Computed values

- trigonal In₂Ga₂S₂TeSe (space group #143): LAK (remark: doubtful: it includes the strain energy of another functional's geometry) total-energy difference E − E(ordered P31m) -0.041 meV per atom